First-principles data

TPSS run on Sr2RuSnO6 (space group I4/m) finished: average DOS within approximately ±0.4 eV of the Fermi level = 0.332 states/eV per atom, spin polarisation near the Fermi level = -93.28 %, largest on-site spin moment = 1.401 Bohr magnetons
PBEsol run on GaAlNP (space group Pmm2), biaxial ε_∥ = +2%, (001) plane finished: maximum first-shell bond length around gallium = 2.281 Å, ε_⊥ (normal to the (001) plane) = -2.325 %
HSE06@PBE run on orthorhombic plumbous chloride, -0.8% uniaxial deformation along [100] finished: computed min. direct gap = 5.002 eV [expt.: unstrained PbCl2 (orthorhombic, Pnma): band gap = 4.86 eV (5 K, from n=1 and n=2 excitons, assumed hydrogenic, exciton series)]
MACE-MPA-0 (machine-learned potential) run on copper(II) sulphide (space group P42/mmc), uniaxial ε_[110] = +3%, ε_⊥ = 0 finished: E_strained − E_unstrained = 3.407 meV/atom, applied uniaxial stress (σ > 0 for tension) = 1.985 GPa
PET-OMat-S (machine-learned potential) run on Ge2InGaTe5 (space group R3m) (remark: doubtful: it includes the strain energy of another functional's geometry) finished: heat of formation = -0.16 eV/atom
SevenNet-0 (machine-learned potential) run on ordered CoGe0.625Si0.375 (space group R3), shear strain of +4.5% between the [0001] and [1-100] directions finished: E_strained − E_unstrained = 4.117 meV/atom, shear stress = 2.464 GPa
LDA run on rutile germanium(IV) oxide (space group P42/mnm) finished: average electron effective mass = 0.24 m0
PBE+D3(BJ) run on TiPtSe2Te2 (space group P3m1), -0.75% biaxial strain in the (0001) plane (remark: doubtful: the average over energy may be far from the value at the Fermi level itself, and can even change the other way) finished: average DOS within approximately ±0.4 eV of the Fermi level = 0.411 states/eV per atom
LDA run on NaScZn4P4 (space group P2/m) finished: mean atomic volume = 16.8 A^3/atom
PBEsol run on ordered Mg0.625Cd0.375S (space group Cmm2) finished: average electron effective mass = 0.22 m0
PBE run on Sc3V3Tl2C2 (space group P-4m2) finished: a-axis length = 4.345 Å, c-axis lattice parameter = 8.572 Å, mass density = 7.393 g/cc, nearest-neighbor distance averaged over all atoms = 2.308 Å, minimum first-shell coordination distance d_min of Sc = 2.172 Å, maximum first-shell bond length around scandium = 2.250 Å
GFN1-xTB (tight binding) run on B8N7P (space group Cm) finished: mean atomic volume = 6.6 A^3/atom